DFT results

At the r2SCAN+rVV10 level, a shorted metal-ferroelectric-metal structure of Pca2_1 Hf0.5Zr0.5O2(001) with W(110) as top and bottom electrodes (8 cation planes thick, ordered alloy, bcc W strained to fit the film, abrupt single-domain model, polarization counted from cubic fluorite, with Sc in place of all the outermost cations and 1/2 O removed for each outermost cation at its top interface, polarized toward the top interface, at the interface that the polarization points away from) (remark: not checked against measurements; the film became distorted at an interface) shows a surface density of contacts between the film's Hf and the electrode's W of 15.1 per nm², a shortest Hf(film)–W(electrode) distance of 2.92 Å and an average Hf–W contact length (Hf in the film, W in the electrode) of 3.50 Å.